formula	space group	case	functional	remark	result
triclinic Bi1 F4 O4 P3	P1	-	HSE06+D3(BJ)	-	calculated bandgap 4.5 eV
tetragonal Al1 B1 Ga2 Sb4	P-42m	-	HSE06	-	softest optical mode frequency at q = 0 (negative if unstable) 63.03 cm⁻¹
rhombohedral S2 Sb2 Se1	R-3m	(0001) biaxial strain, ε = -2.25%	rVV10	-	softest optical mode frequency at q = 0 (negative if unstable) 53.26 cm⁻¹
EuGe2-type barium disilicide	-	(0001) biaxial strain, ε = +0.75%	PBEsol	-	ab-plane ρ × λ 18.24 10⁻¹⁶ Ω m²; ρλ figure of merit for c-axis transport 26.01 10⁻¹⁶ Ω m²; E_strain 1.159 meV atom⁻¹; average in-plane stress (tensile positive) 0.927 GPa
B5N4As	I-4m2	-	HSE06	-	calculated Eg^dir 1.408 eV
triclinic Nb2 S8 Sn1 Ti1	P-1	+1.5% strain applied along the [001] axis	rVV10	without LO-TO splitting	highest phonon wavenumber at q = 0 (without LO–TO splitting) 322 cm⁻¹
rhombohedral As3 Sb1 Se2 Te4	R3m	-	HSE06+D3(BJ)	-	volume 25 Å^3/atom
hexagonal Ge1 Ti1	P63/mmc	-	HSE06	-	softest optical mode frequency at q = 0 (negative if unstable) 162.6 cm⁻¹
CsCl-type ZrZn	-	-	PBEsol	doubtful	dimensionless electron–phonon coupling λel-ph 0.107; average distance an electron travels between collisions at room temperature 16.09 nm
hexagonal molybdenum dinitride	P-6m2	under 2.5 GPa	r2SCAN	-	change in cell volume -0.735 %
orthorhombic Ir2 Nb1 O8 V1	Immm	-	TM	-	average DOS within approximately ±0.4 eV of the Fermi level 0.356 states/eV per atom; spin polarization near the Fermi level 19.69 %; largest atomic spin magnetic moment 1.081 μB
InGeTe2	R-3m	-	r2SCAN	-	average DOS within approximately ±0.2 eV of the Fermi level 0.387 states/eV per atom; mean Fermi speed 7.644 10⁵ m/s; Drude plasma energy ħω_p averaged over directions 5.052 eV; bare in-plane plasma frequency ωp,ab 4.973 eV; c-axis Drude plasma frequency 5.207 eV; orientation-averaged ρλ product 16.77 10⁻¹⁶ Ω m²
ZB gallium arsenide	-	(110) biaxial strain, ε = +2%	GFN1-xTB (tight binding)	-	E_strain 6.568 meV atom⁻¹; average in-plane stress (tensile positive) 2.137 GPa
CdI2-type nickel dioxide	-	applied [11-20]–[0001] shear of +3%	RS-DDH	-	calculated bandgap 2.4 eV
PdPtAuCu2	Cm	-	HSE06	-	calculated bandgap 0.0 eV
HfPt3S8	P-3m1	-	r2SCAN+D3(BJ)	-	volume 19 Å^3/atom